First-principles data

| Crystal | Space group | Theory | Remark | Formation energy referenced to the P4/mmm phases of WPt₃Cu₂ and WPt₃Ag₂ [meV atom⁻¹] |
|---|---|---|---|---|
| tetragonal WPt₃CuAg | I4/mmm | LDA | doubtful: it includes the strain energy of another functional's geometry | 32.20 |